Relaxed structures from a DFT study of As on Ga's site near the interface of Al2O3 on As-terminated In0.5Ga0.5As(001)

They can include metastable forms and reference structures, such as a clean host or a free molecule. Learned potentials proposed many of the starting structures, and made any amorphous part.

A periodic cell (Al58As57Ga23H4In24O81), relaxed in r2SCAN:
247
Lattice="11.849 0 0 0 11.7451 0 -0.5169 -0.4714 31.2563" pbc="T T T"
As 0.987 0.73 0.214
As 7.935 2.08 0.234
As 4.13 4.697 0.201
As 8.109 7.832 0.201
As 10.681 4.872 0.378
H 5.247 5.71 0.402
As 0.7 6.538 0.489
As 3.467 9.357 0.637
As 9.618 9.746 0.641
In 0.039 2.773 1.505
In 5.778 8.744 1.596
Ga 2.685 11.476 1.634
Ga 8.459 0.008 1.73
In 5.701 2.897 1.681
Ga 9.003 6.062 1.755
Ga 2.631 5.718 1.913
In 11.702 8.629 1.899
As 10.136 1.355 3.028
As 7.344 4.561 2.988
As 4.146 1.271 3.076
As 4.194 7.179 3.204
As 7.23 10.199 3.242
As 1.413 4.136 3.32
As 1.388 10.159 3.325
As 10.141 7.285 3.512
As 9.525 3.65 3.779
Ga 2.862 2.736 4.675
Ga 2.819 8.658 4.692
In 11.574 11.613 4.748
In 5.746 -0.011 4.8
In 5.694 5.713 4.77
Ga 8.667 8.768 4.755
In 11.741 5.684 4.861
As 1.441 1.292 6.139
As 7.49 1.455 6.052
As 4.187 4.148 6.216
As 9.982 4.217 6.196
As 1.49 7.214 6.21
As 7.281 7.254 6.169
As 4.132 10.16 6.156
As 9.999 10.181 6.252
Ga 8.545 -0.085 7.615
In 5.818 2.637 7.635
In 11.653 2.703 7.62
Ga 2.8 5.67 7.625
Ga 8.594 5.757 7.643
In 11.645 8.655 7.642
In 5.692 8.697 7.676
Ga 2.758 11.565 7.655
As 4.125 1.287 9.127
As 10.018 1.288 9.086
As 1.374 4.246 9.066
As 7.283 4.258 9.115
As 4.117 7.154 9.093
As 10.023 7.178 9.097
As 1.389 10.116 9.126
As 7.312 10.144 9.136
Ga 2.751 2.782 10.54
Ga 8.714 2.812 10.527
In 5.729 -0.156 10.632
In 11.628 -0.145 10.572
In 5.681 5.71 10.604
In 11.605 5.682 10.56
Ga 2.749 8.599 10.559
Ga 8.668 8.676 10.587
As 1.366 1.364 12.01
As 7.354 1.394 12.027
As 1.344 7.148 12.018
As 7.286 7.197 12.035
As 4.156 10.024 12.016
As 4.093 4.218 12.072
As 10.06 4.188 12.068
As 10.058 10.14 12.062
Ga 2.771 -0.177 13.319
Ga 8.644 5.69 13.423
Ga 8.742 -0.035 13.489
Ga 2.653 5.652 13.498
In -0.203 8.637 13.524
In -0.18 2.772 13.62
In 5.778 2.823 13.563
In 5.733 8.619 13.618
As 4.123 1.229 14.797
As 1.409 10.233 14.837
As 9.953 7.124 14.886
As 7.398 10.258 14.9
As 3.987 7.093 14.953
As 7.303 4.4 15.068
As 10.112 1.319 15.157
As 1.374 4.231 15.158
Ga 2.835 8.843 16.29
Ga 8.77 8.768 16.323
In 5.61 -0.218 16.377
Ga 2.771 2.504 16.42
Ga 8.685 2.909 16.47
In 11.514 5.774 16.492
In -0.105 -0.248 16.636
In 5.509 5.703 16.592
As 0.739 7.961 17.519
As 6.569 7.963 17.514
H 8.41 0.306 17.737
As 2.112 0.568 17.797
As 7.307 1.348 17.771
As 4.554 3.49 17.768
As 10.624 9.449 17.943
As 4.655 9.59 17.877
As 9.975 4.502 18.246
H 1.059 7.666 18.972
Al 3.003 3.967 19.436
O 9.611 -0.229 19.738
O 1.403 4.68 19.745
O 6.878 5.903 19.822
Al -0.17 3.762 19.857
Al 6.92 7.855 19.904
O 0.001 1.976 19.965
Al 8.633 5.716 19.967
Al 1.576 1.071 20.086
Al 7.472 1.754 20.191
O 6.945 9.63 20.177
O 4.53 0.379 20.305
O 8.773 7.493 20.397
Al 10.407 1.063 20.496
O 9.139 2.346 20.52
Al 8.337 10.68 20.511
O 3.821 5.18 20.551
Al 5.63 10.84 20.61
Al 4.509 1.995 20.737
O 2.742 2.518 20.66
O 6.114 2.818 20.7
Al 5.476 5.761 20.873
O 7.134 0.178 20.954
Al 2.131 5.86 21.033
O 5.458 7.529 21.083
O 1.149 -0.1 21.29
O 2.637 7.536 21.4
O 11.148 3.882 21.586
O 8.743 4.97 21.599
O 0.388 6.408 21.593
Al 9.854 8.256 21.649
O -0.298 8.91 21.84
O 9.136 9.881 21.873
Al 9.342 3.337 22.013
Al 4.147 8.335 22.001
O 4.737 10.053 22.001
O 10.505 0.751 22.276
O 6.243 5.147 22.403
Al 1.087 7.868 22.386
Al 0.662 10.416 22.37
O 4.426 2.673 22.485
Al 6.188 3.345 22.454
O 1.992 4.778 22.491
O 7.803 2.564 22.642
Al 0.191 5.005 22.622
Al 2.718 3.207 22.713
Al 7.931 5.916 22.912
O 9.301 7.174 22.979
O 1.943 9.41 23.03
Al 9.748 10.865 23.209
Al 11.42 1.857 23.331
O 1.247 2.434 23.295
Al 4.803 10.991 23.565
O 5.9 0.756 23.743
O 10.108 3.012 23.672
O 4.112 7.731 23.707
O 11.42 10.742 23.817
O 8.482 0.033 24.003
Al 7.482 1.49 24.009
O 3.541 0.528 24.102
O 1.245 7.305 24.084
O 7.103 7.078 24.217
O 6.123 3.163 24.306
O -0.397 5.182 24.309
Al 4.643 1.955 24.421
O 8.32 4.868 24.376
O 6.144 10.013 24.352
O 9.071 9.447 24.523
O 3.233 3.308 24.601
Al 8.826 7.726 24.615
Al 2.594 8.576 24.555
Al 5.407 7.197 24.77
O 3.778 9.981 24.837
Al 9.965 4.31 24.894
Al 7.724 10.454 24.944
O -0.022 1.413 25.01
Al 6.689 4.636 25.099
Al 1.539 2.404 25.194
O 5.129 5.492 25.257
Al 0.834 6.081 25.314
Al -0.119 -0.276 25.394
Al 3.031 -0.285 25.657
O 7.908 1.673 25.802
Al 3.616 4.623 25.793
O 2.496 5.912 25.931
O 9.591 6.965 25.946
O 1.369 10.749 25.928
Al 5.329 9.858 25.974
O 0.995 3.704 26.221
O 2.468 1.313 26.27
O 4.951 1.978 26.25
O 5.339 8.101 26.304
O 2.255 8.446 26.315
O 9.87 3.465 26.441
O 10.329 0.043 26.475
Al 9.54 1.673 26.592
O 7.118 10.268 26.58
O 6.829 4.099 26.747
Al 6.565 2.335 26.756
O 0.317 6.712 26.897
O 4.427 11.12 26.866
Al 10.605 7.553 27.23
O 11.165 9.252 27.252
Al 1.158 9.56 27.334
O 3.526 3.863 27.439
Al 3.514 2.043 27.521
Al 2.162 6.988 27.467
Al 1.117 3.665 27.961
Al 5.22 7.625 28.037
Al 10.639 10.823 27.98
O 3.85 6.532 28.243
Al 7.708 10.023 28.239
Al 9.704 3.715 28.293
Al 6.768 4.855 28.34
O 8.437 8.472 28.331
O 9.387 1.938 28.364
O 6.907 2.029 28.424
O 6.609 6.592 28.408
O 0.479 11.134 28.366
O 1.864 2.138 28.602
Al 4.765 11.22 28.631
O 11.367 4.107 28.667
O 1.698 5.295 28.692
O 1.79 8.449 28.656
O 9.063 11.12 28.711
O 8.477 4.921 28.753
O 10.359 6.762 28.824
O 4.72 9.162 28.777
O 4.463 1.342 28.889
Al 3.627 4.896 28.967
O 6.562 11.175 28.999
Al 8.46 6.872 29.07
Al 8.008 0.809 29.196
O 5.434 4.109 29.212
O 2.992 11.038 29.17
Al 1.576 0.463 29.329
Al -0.075 5.732 29.344
Al 3.075 9.278 29.582
Al 5.672 2.364 29.692
H 9.543 9.512 30.478

A periodic cell (Al58As57Ga23H4In24O81, charge +1, net moment 1 μB), relaxed in r2SCAN:
247
Lattice="11.849 0 0 0 11.7451 0 -0.5169 -0.4714 31.2563" pbc="T T T"
As 0.932 0.755 0.235
As 7.961 2.086 0.24
As 4.12 4.722 0.18
As 8.123 7.78 0.231
As 10.649 4.851 0.377
H 5.233 5.737 0.385
As 0.671 6.516 0.46
As 3.473 9.37 0.633
As 9.621 9.726 0.631
In -0.011 2.804 1.543
In 5.801 8.732 1.539
In 5.702 2.945 1.621
Ga 2.659 11.482 1.605
Ga 8.498 0.01 1.713
Ga 9.018 5.993 1.806
Ga 2.62 5.734 1.878
In 11.708 8.616 1.868
As 4.121 1.319 3.006
As 7.327 4.522 3.009
As 10.127 1.359 3.105
As 4.184 7.204 3.161
As 7.269 10.174 3.204
As 1.442 4.128 3.296
As 1.403 10.138 3.298
As 10.142 7.294 3.501
As 8.67 2.82 4.61
In 5.654 11.649 4.616
Ga 2.869 2.728 4.673
In 5.693 5.746 4.699
In 11.73 5.652 4.746
Ga 2.811 8.638 4.668
In 11.619 11.596 4.712
Ga 8.665 8.751 4.77
As 1.461 1.284 6.128
As 4.143 10.141 6.146
As 7.324 1.284 6.163
As 4.188 4.195 6.165
As 10.066 4.219 6.205
As 1.466 7.17 6.169
As 7.294 7.227 6.159
As 10.059 10.156 6.22
In -0.121 2.72 7.64
Ga 2.809 5.691 7.61
Ga 8.641 5.76 7.632
In 11.691 8.635 7.637
Ga 2.784 11.569 7.638
In 5.764 2.786 7.687
In 5.727 8.692 7.662
Ga 8.726 11.595 7.678
As 4.159 1.283 9.113
As 10.081 1.318 9.101
As 1.426 4.264 9.08
As 7.338 4.285 9.125
As 4.14 7.164 9.075
As 10.056 7.182 9.09
As 1.424 10.117 9.109
As 7.338 10.156 9.119
Ga 2.792 2.791 10.545
Ga 8.736 2.811 10.549
In -0.175 -0.156 10.583
In 5.765 -0.145 10.639
In 5.702 5.734 10.607
In 11.634 5.688 10.567
Ga 2.779 8.605 10.556
Ga 8.702 8.682 10.584
As 1.4 1.373 12.003
As 7.378 1.399 12.034
As 1.372 7.16 12.011
As 7.313 7.213 12.028
As 4.187 10.031 12.004
As 4.13 4.224 12.069
As 10.087 4.195 12.065
As 10.084 10.145 12.056
Ga 2.801 -0.171 13.315
Ga 8.667 5.698 13.423
Ga 8.771 -0.03 13.496
Ga 2.678 5.659 13.493
In -0.178 8.641 13.526
In -0.155 2.775 13.623
In 5.805 2.833 13.578
In 5.759 8.631 13.622
As 4.144 1.236 14.793
As 1.431 10.245 14.824
As 4.01 7.101 14.94
As 9.976 7.131 14.881
As 7.42 10.269 14.899
As 1.395 4.242 15.148
As 7.325 4.414 15.067
As 10.133 1.328 15.156
Ga 8.788 8.774 16.322
Ga 2.854 8.851 16.275
In 5.629 -0.206 16.381
Ga 2.788 2.513 16.414
Ga 8.705 2.923 16.477
In 11.532 5.779 16.493
In -0.084 -0.242 16.633
In 5.521 5.713 16.592
As 0.762 7.967 17.505
As 6.587 7.97 17.506
H 8.424 0.318 17.738
As 2.13 0.575 17.788
As 7.321 1.36 17.769
As 4.564 3.505 17.757
As 10.646 9.454 17.935
As 4.666 9.594 17.861
As 9.985 4.508 18.239
H 1.091 7.681 18.957
Al 3.008 3.97 19.433
O 9.615 -0.233 19.731
O 1.406 4.68 19.74
O 6.878 5.909 19.816
Al -0.164 3.759 19.855
Al 6.921 7.86 19.902
O 0.003 1.973 19.955
Al 8.632 5.722 19.963
Al 1.579 1.071 20.079
Al 7.47 1.76 20.196
O 6.943 9.635 20.173
O 4.533 0.374 20.3
O 8.775 7.498 20.39
Al 10.408 1.062 20.489
O 9.141 2.347 20.512
O 3.822 5.182 20.548
Al 8.339 10.683 20.508
O 2.747 2.516 20.646
Al 5.637 10.844 20.623
Al 4.505 1.987 20.748
O 6.104 2.817 20.698
Al 5.476 5.765 20.869
O 7.138 0.182 20.955
Al 2.13 5.861 21.03
O 5.458 7.534 21.079
O 1.152 -0.101 21.283
O 2.636 7.537 21.402
O 11.15 3.88 21.581
O 8.744 4.973 21.592
O 0.387 6.408 21.589
Al 9.854 8.258 21.647
O -0.299 8.911 21.837
O 9.134 9.882 21.872
Al 9.34 3.339 22.005
Al 4.145 8.337 22.001
O 4.738 10.055 22.006
O 10.505 0.751 22.269
O 6.242 5.149 22.399
Al 1.083 7.867 22.386
Al 0.66 10.418 22.365
O 4.42 2.672 22.488
Al 6.182 3.349 22.452
O 1.99 4.78 22.489
O 7.797 2.567 22.632
Al 0.188 5.007 22.618
Al 2.716 3.212 22.724
Al 7.93 5.917 22.907
O 9.295 7.177 22.977
O 1.938 9.411 23.032
Al 9.744 10.867 23.206
Al 11.416 1.858 23.326
O 1.245 2.434 23.296
Al 4.797 10.992 23.569
O 5.897 0.759 23.741
O 10.102 3.011 23.665
O 4.109 7.735 23.708
O 11.418 10.745 23.813
O 8.48 0.036 24.001
Al 7.48 1.493 24.002
O 3.537 0.531 24.107
O 1.239 7.304 24.087
O 7.099 7.077 24.217
O 6.12 3.167 24.305
O -0.401 5.181 24.307
Al 4.641 1.956 24.42
O 8.318 4.87 24.371
O 6.139 10.017 24.358
O 9.065 9.452 24.525
O 3.229 3.312 24.602
Al 8.818 7.73 24.611
Al 2.589 8.577 24.553
Al 5.404 7.204 24.772
O 3.771 9.984 24.843
Al 9.961 4.309 24.885
Al 7.72 10.46 24.947
O -0.033 1.419 25.01
Al 6.686 4.644 25.094
Al 1.53 2.407 25.194
O 5.125 5.498 25.257
Al 0.829 6.076 25.316
Al -0.126 -0.272 25.39
Al 3.022 -0.282 25.66
O 7.908 1.677 25.797
Al 3.614 4.627 25.789
O 2.493 5.915 25.933
O 9.58 6.972 25.946
O 1.359 10.757 25.938
Al 5.322 9.866 25.978
O 0.989 3.71 26.222
O 2.46 1.319 26.272
O 4.948 1.978 26.251
O 5.337 8.108 26.308
O 2.242 8.45 26.313
O 9.868 3.469 26.434
O 10.324 0.044 26.475
Al 9.541 1.677 26.582
O 7.11 10.283 26.586
Al 6.565 2.34 26.748
O 6.826 4.104 26.743
O 0.31 6.702 26.911
O 4.413 11.123 26.875
Al 10.6 7.557 27.221
O 11.157 9.254 27.251
Al 1.147 9.562 27.333
O 3.523 3.863 27.435
Al 3.511 2.043 27.518
Al 2.167 6.994 27.459
Al 1.112 3.664 27.961
Al 5.221 7.634 28.038
Al 10.629 10.825 27.978
O 3.85 6.541 28.241
Al 7.692 10.036 28.246
Al 9.701 3.721 28.28
Al 6.766 4.856 28.335
O 9.387 1.944 28.358
O 6.906 2.037 28.42
O 6.603 6.592 28.415
O 8.406 8.483 28.358
O 0.465 11.13 28.383
O 1.853 2.139 28.609
Al 4.756 11.228 28.638
O 11.362 4.121 28.665
O 1.702 5.298 28.686
O 1.782 8.451 28.655
O 9.056 11.125 28.715
O 8.474 4.923 28.75
O 10.346 6.775 28.818
O 4.713 9.17 28.782
O 4.456 1.349 28.893
Al 3.625 4.902 28.952
O 6.552 11.191 29.01
Al 8.448 6.872 29.064
Al 8.013 0.821 29.187
O 5.432 4.112 29.211
O 2.979 11.05 29.189
Al 1.554 0.469 29.335
Al -0.064 5.76 29.292
Al 3.066 9.284 29.575
Al 5.671 2.369 29.679
H 9.532 9.478 30.462

A periodic cell (Al58As57Ga23H4In24O81, charge +2), relaxed in r2SCAN:
247
Lattice="11.849 0 0 0 11.7451 0 -0.5169 -0.4714 31.2563" pbc="T T T"
As 0.915 0.749 0.246
As 7.954 2.08 0.238
As 4.163 4.715 0.209
As 8.115 7.729 0.264
As 10.66 4.85 0.367
H 5.27 5.741 0.406
As 0.685 6.512 0.421
As 3.47 9.358 0.646
As 9.603 9.698 0.641
In 0.02 2.827 1.523
In 5.806 8.72 1.529
In 5.715 2.901 1.629
Ga 2.65 11.472 1.6
Ga 8.466 -0.004 1.691
In 11.726 8.605 1.834
Ga 2.632 5.738 1.862
Ga 9.078 5.965 1.856
As 4.096 1.317 2.998
As 10.115 1.383 3.083
As 7.376 4.42 3.131
As 4.208 7.188 3.156
As 7.255 10.175 3.2
As 1.45 4.144 3.291
As 1.394 10.133 3.287
As 10.167 7.321 3.514
As 8.701 2.823 4.593
In 5.632 11.651 4.59
Ga 2.859 2.733 4.67
In 5.68 5.736 4.748
In 11.747 5.669 4.739
Ga 2.821 8.637 4.655
In 11.617 11.6 4.709
Ga 8.658 8.765 4.763
As 1.454 1.291 6.119
As 7.311 1.357 6.09
As 4.137 10.153 6.142
As 4.151 4.201 6.18
As 10.043 4.229 6.167
As 1.468 7.191 6.172
As 7.282 7.251 6.155
As 10.049 10.172 6.209
In 11.719 2.722 7.63
Ga 2.792 5.712 7.623
Ga 8.606 5.784 7.632
In 11.685 8.656 7.637
Ga 2.776 11.579 7.635
Ga 8.741 -0.105 7.65
In 5.749 2.823 7.694
In 5.716 8.712 7.667
As 4.158 1.287 9.1
As 10.074 1.34 9.098
As 1.4 4.285 9.07
As 7.332 4.303 9.127
As 4.134 7.179 9.076
As 10.052 7.19 9.072
As 1.419 10.133 9.106
As 7.33 10.203 9.086
Ga 2.781 2.803 10.53
In 5.76 -0.131 10.644
In 11.668 -0.145 10.584
Ga 8.728 2.826 10.556
In 11.618 5.704 10.576
In 5.691 5.752 10.617
Ga 2.771 8.619 10.558
Ga 8.695 8.71 10.56
As 1.395 1.389 11.993
As 7.37 1.414 12.032
As 1.365 7.175 12.006
As 7.311 7.238 12.012
As 4.182 10.042 11.999
As 10.075 10.155 12.044
As 4.118 4.232 12.057
As 10.077 4.208 12.066
Ga 2.796 -0.158 13.31
Ga 8.657 5.717 13.42
Ga 8.763 -0.02 13.495
Ga 2.669 5.669 13.488
In -0.189 8.652 13.527
In -0.16 2.787 13.623
In 5.793 2.845 13.58
In 5.755 8.643 13.624
As 4.136 1.244 14.789
As 1.424 10.258 14.815
As 4.006 7.107 14.928
As 9.969 7.141 14.88
As 7.413 10.28 14.897
As 10.127 1.336 15.148
As 1.388 4.255 15.142
As 7.317 4.428 15.06
Ga 8.779 8.783 16.324
Ga 2.848 8.858 16.265
In 5.62 -0.196 16.384
Ga 2.78 2.525 16.411
Ga 8.699 2.934 16.476
In 11.524 5.785 16.496
In -0.089 -0.233 16.631
In 5.511 5.72 16.593
As 0.76 7.974 17.495
As 6.582 7.973 17.504
H 8.422 0.325 17.73
As 2.128 0.583 17.781
As 7.317 1.365 17.765
As 4.557 3.511 17.751
As 10.643 9.461 17.929
As 4.658 9.595 17.852
As 9.984 4.503 18.236
H 1.095 7.694 18.947
Al 3.005 3.963 19.437
O 9.605 -0.244 19.728
O 1.402 4.671 19.745
O 6.87 5.903 19.814
Al -0.166 3.747 19.857
Al 6.913 7.852 19.904
O -0.001 1.96 19.956
Al 8.625 5.715 19.961
Al 1.575 1.059 20.081
Al 7.463 1.754 20.197
O 6.933 9.627 20.175
O 4.522 0.359 20.301
O 8.769 7.49 20.389
Al 10.401 1.051 20.486
O 9.136 2.339 20.507
Al 8.331 10.673 20.509
O 3.817 5.17 20.556
Al 5.63 10.834 20.631
O 2.744 2.506 20.652
O 6.092 2.807 20.698
Al 4.499 1.969 20.758
Al 5.47 5.756 20.872
O 7.13 0.175 20.954
Al 2.124 5.849 21.04
O 5.45 7.524 21.082
O 1.153 -0.118 21.28
O 2.628 7.523 21.417
O 11.145 3.868 21.583
O 8.739 4.963 21.588
O 0.379 6.396 21.6
Al 9.849 8.248 21.647
O -0.305 8.898 21.847
O 9.128 9.871 21.871
Al 9.336 3.328 22.001
Al 4.139 8.323 22.009
O 4.731 10.043 22.012
O 10.499 0.739 22.266
O 6.239 5.139 22.402
Al 1.073 7.85 22.405
Al 0.66 10.403 22.365
O 4.415 2.655 22.497
Al 6.178 3.339 22.453
O 1.981 4.762 22.495
O 7.792 2.555 22.627
Al 0.181 4.993 22.625
Al 2.708 3.194 22.72
Al 7.927 5.906 22.905
O 9.291 7.165 22.977
O 1.929 9.393 23.046
Al 9.743 10.855 23.204
Al 11.409 1.843 23.327
O 1.242 2.411 23.302
Al 4.794 10.978 23.575
O 5.895 0.744 23.741
O 10.095 2.997 23.662
O 4.104 7.724 23.718
O 11.418 10.742 23.814
O 8.477 0.021 24.001
Al 7.48 1.478 23.995
O 3.534 0.515 24.112
O 1.229 7.283 24.111
O 7.097 7.063 24.226
O 6.118 3.155 24.308
O -0.403 5.163 24.318
Al 4.639 1.942 24.416
O 8.316 4.859 24.368
O 6.134 10.003 24.366
O 9.063 9.439 24.529
O 3.224 3.298 24.606
Al 8.817 7.718 24.61
Al 2.584 8.561 24.56
Al 5.402 7.195 24.779
Al 9.954 4.293 24.879
O 3.766 9.969 24.854
Al 7.718 10.448 24.95
O -0.05 1.418 25.023
Al 6.683 4.638 25.088
Al 1.527 2.399 25.196
O 5.121 5.488 25.26
Al 0.829 6.042 25.34
Al -0.128 -0.28 25.39
Al 3.017 -0.295 25.664
O 7.916 1.667 25.791
Al 3.616 4.613 25.789
O 9.585 6.965 25.948
O 2.499 5.906 25.951
Al 5.318 9.856 25.985
O 1.352 10.748 25.95
O 4.95 1.956 26.25
O 0.997 3.708 26.228
O 2.453 1.308 26.276
O 5.336 8.097 26.319
O 2.233 8.438 26.322
O 9.87 3.459 26.431
O 10.323 0.024 26.48
Al 9.551 1.664 26.57
O 7.108 10.275 26.593
Al 6.569 2.331 26.731
O 6.827 4.095 26.738
O 4.403 11.107 26.888
O 0.313 6.661 26.962
Al 10.601 7.545 27.222
O 11.157 9.236 27.262
Al 1.144 9.551 27.342
O 3.536 3.845 27.436
Al 3.519 2.027 27.51
Al 2.19 6.991 27.463
Al 1.117 3.643 27.969
Al 5.232 7.624 28.049
Al 10.626 10.81 27.981
Al 9.705 3.711 28.267
Al 6.769 4.837 28.332
O 3.859 6.531 28.256
Al 7.683 10.032 28.253
O 9.393 1.932 28.353
O 6.91 2.031 28.408
O 6.606 6.572 28.426
O 8.376 8.476 28.396
O 0.461 11.11 28.4
O 1.852 2.12 28.618
Al 4.754 11.218 28.646
O 11.363 4.12 28.659
O 1.727 5.26 28.704
O 1.788 8.437 28.666
O 9.056 11.113 28.724
O 8.476 4.904 28.755
O 10.33 6.772 28.819
O 4.718 9.159 28.8
O 4.455 1.337 28.896
Al 3.634 4.884 28.949
O 6.552 11.192 29.018
Al 8.441 6.853 29.064
Al 8.019 0.817 29.169
O 5.435 4.097 29.216
Al -0.046 5.774 29.224
O 2.979 11.039 29.213
Al 1.551 0.454 29.336
Al 3.069 9.271 29.585
Al 5.676 2.353 29.663
H 9.468 9.441 30.459

A periodic cell (Al58As57Ga23H4In24O81, charge +2), relaxed in r2SCAN:
247
Lattice="11.849 0 0 0 11.7451 0 -0.5169 -0.4714 31.2563" pbc="T T T"
As 4.03 4.681 0.105
As 8.117 7.883 0.128
As 0.902 0.73 0.238
As 7.695 1.949 0.248
As 10.786 4.816 0.169
As 0.709 6.547 0.276
H 5.156 5.655 0.4
As 3.464 9.315 0.627
As 9.649 9.761 0.667
Ga 9.011 5.93 1.411
In 11.804 2.781 1.545
In 5.819 8.754 1.494
Ga 2.568 11.383 1.627
In 5.346 3.009 1.749
Ga 2.53 5.699 1.794
In 11.647 8.444 1.887
Ga 8.544 11.697 1.897
As 7.849 3.764 1.954
As 4.017 1.194 3.083
As 4.176 7.133 3.062
As 10.067 1.413 3.248
As 1.405 4.1 3.283
As 1.327 10.011 3.304
As 7.231 10.101 3.255
As 9.976 7.041 3.369
Ga 2.751 2.624 4.689
In 11.621 5.541 4.742
Ga 2.778 8.535 4.677
Ga 8.639 8.588 4.713
In 11.55 11.489 4.736
In 5.644 11.594 4.692
As 8.546 2.775 4.766
In 5.405 5.788 4.894
As 1.418 7.04 6.146
As 7.302 7.047 6.138
As 7.37 1.147 6.248
As 1.407 1.157 6.157
As 4.115 4.01 6.224
As 4.128 10.024 6.152
As 10.023 9.975 6.205
As 10.076 4.059 6.286
Ga 2.745 5.581 7.647
In -0.122 2.59 7.72
In 5.777 2.644 7.739
Ga 8.659 5.598 7.676
In 11.683 8.514 7.654
In 5.718 8.555 7.662
Ga 2.766 11.45 7.658
Ga 8.722 11.412 7.718
As 4.137 1.164 9.135
As 10.055 1.178 9.128
As 1.408 4.15 9.135
As 4.109 7.055 9.078
As 10.038 7.073 9.108
As 1.399 10.011 9.125
As 7.315 10.006 9.144
As 7.313 4.181 9.166
Ga 2.792 2.687 10.586
Ga 8.716 2.691 10.573
In 5.672 5.641 10.635
In 11.61 5.589 10.606
Ga 2.76 8.508 10.576
Ga 8.688 8.561 10.619
In 11.662 11.484 10.619
In 5.748 11.48 10.66
As 1.386 1.277 12.027
As 1.357 7.067 12.033
As 4.165 9.93 12.03
As 7.354 1.294 12.052
As 4.118 4.129 12.099
As 10.064 4.086 12.086
As 7.289 7.113 12.055
As 10.063 10.043 12.076
Ga 2.79 11.488 13.343
Ga 8.65 5.603 13.443
Ga 8.76 -0.118 13.516
Ga 2.665 5.57 13.521
In -0.189 8.56 13.549
In -0.163 2.686 13.65
In 5.798 2.746 13.605
In 5.745 8.541 13.656
As 4.127 1.163 14.816
As 1.409 10.173 14.847
As 9.957 7.054 14.887
As 7.403 10.195 14.916
As 3.992 7.013 14.969
As 7.309 4.336 15.089
As 10.118 1.248 15.176
As 1.38 4.163 15.173
Ga 8.773 8.701 16.332
Ga 2.837 8.782 16.287
Ga 2.768 2.433 16.445
In 5.618 11.474 16.401
Ga 8.699 2.858 16.494
In 11.519 5.72 16.502
In 5.521 5.646 16.627
In -0.098 11.436 16.667
As 0.745 7.905 17.522
As 6.567 7.926 17.515
H 8.412 0.261 17.761
As 2.119 0.505 17.823
As 7.312 1.304 17.785
As 4.541 3.438 17.797
As 10.624 9.385 17.949
As 4.634 9.537 17.868
As 9.965 4.486 18.253
H 1.067 7.611 18.974
Al 2.993 4.004 19.441
O 9.633 -0.221 19.735
O 1.395 4.712 19.748
O 6.874 5.934 19.832
Al -0.167 3.776 19.867
Al 6.919 7.888 19.908
O 0.015 1.991 19.964
Al 8.629 5.746 19.962
Al 1.582 1.079 20.1
Al 7.485 1.773 20.201
O 6.944 9.668 20.161
O 4.562 0.412 20.283
O 8.77 7.525 20.394
Al 10.417 1.081 20.491
O 9.152 2.366 20.513
O 3.816 5.221 20.541
Al 8.349 10.705 20.511
Al 5.654 10.883 20.641
Al 4.529 2.04 20.685
O 2.741 2.545 20.664
O 6.138 2.858 20.679
Al 5.47 5.802 20.879
O 7.158 0.205 20.983
Al 2.122 5.902 21.037
O 5.455 7.57 21.09
O 1.164 -0.08 21.317
O 2.627 7.57 21.434
O 11.16 3.894 21.6
O 8.754 5.002 21.592
O 0.38 6.437 21.611
Al 9.859 8.291 21.643
O -0.298 8.937 21.869
O 9.137 9.914 21.883
Al 9.343 3.365 22.003
Al 4.143 8.374 22.008
O 4.737 10.095 22.011
O 10.51 0.783 22.273
Al 6.195 3.382 22.435
O 6.248 5.186 22.404
Al 1.07 7.879 22.439
Al 0.659 10.44 22.39
O 4.446 2.704 22.457
O 1.996 4.805 22.484
O 7.803 2.599 22.631
Al 0.196 5.031 22.634
Al 2.73 3.228 22.658
Al 7.938 5.958 22.897
O 9.303 7.214 22.971
O 1.921 9.426 23.075
Al 9.746 10.912 23.213
Al 11.423 1.905 23.314
O 1.26 2.469 23.277
Al 4.803 11.034 23.569
O 10.094 3.038 23.669
O 4.113 7.785 23.722
O 5.912 0.792 23.757
O 11.419 10.799 23.835
O 8.492 0.09 24.019
Al 7.489 1.544 24.014
O 3.546 0.58 24.095
O 1.234 7.296 24.145
O 7.112 7.131 24.213
O 6.131 3.206 24.297
O -0.401 5.206 24.321
Al 4.658 2.002 24.403
O 8.321 4.919 24.366
O 6.14 10.051 24.364
O 9.059 9.504 24.54
O 3.256 3.363 24.573
Al 8.825 7.782 24.592
Al 2.595 8.601 24.566
Al 5.424 7.271 24.772
Al 9.954 4.347 24.871
O 3.771 10.037 24.854
O -0.021 1.502 25.016
Al 7.716 10.519 24.952
Al 1.557 2.486 25.15
Al 6.689 4.691 25.074
O 5.141 5.559 25.243
Al -0.111 -0.193 25.393
Al 0.853 6.02 25.384
Al 3.022 -0.218 25.647
O 7.924 1.734 25.82
Al 3.636 4.684 25.753
O 9.619 7.037 25.919
O 2.548 6.001 25.961
Al 5.315 9.94 25.982
O 1.368 10.835 25.953
O 2.465 1.399 26.243
O 4.976 2.011 26.244
O 1.056 3.851 26.157
O 5.349 8.181 26.31
O 2.233 8.516 26.321
O 9.883 3.535 26.432
O 10.354 0.125 26.496
Al 9.567 1.755 26.578
O 7.092 10.403 26.597
O 6.828 4.163 26.73
Al 6.581 2.401 26.762
O 4.392 11.184 26.894
O 0.324 6.701 27.039
Al 10.592 7.664 27.193
O 11.186 9.332 27.247
Al 1.171 9.641 27.343
O 3.557 3.909 27.4
Al 3.539 2.092 27.477
Al 2.258 7.084 27.46
Al 1.181 3.727 27.917
Al 5.276 7.724 28.038
Al 10.657 10.902 27.989
Al 7.704 10.158 28.245
Al 9.746 3.816 28.291
Al 6.795 4.924 28.313
O 3.911 6.63 28.256
O 8.41 8.6 28.315
O 9.419 2.035 28.368
O 6.65 6.667 28.368
O 0.499 11.185 28.402
O 6.923 2.164 28.463
O -0.425 4.244 28.535
Al 4.777 -0.432 28.649
O 1.862 2.189 28.587
O 1.801 5.345 28.643
O 8.498 5.006 28.729
O 1.831 8.524 28.66
O 9.084 11.226 28.73
O 10.321 6.888 28.779
O 4.765 9.256 28.8
O 4.464 1.428 28.87
Al 3.664 4.968 28.899
O 6.584 -0.424 29.041
Al 0.013 5.928 28.994
Al 8.455 6.975 28.995
Al 8.079 0.957 29.17
O 5.437 4.224 29.203
O 3.02 11.12 29.255
Al 1.578 0.53 29.353
Al 3.111 9.347 29.592
Al 5.627 2.478 29.676
H 9.558 9.626 30.522
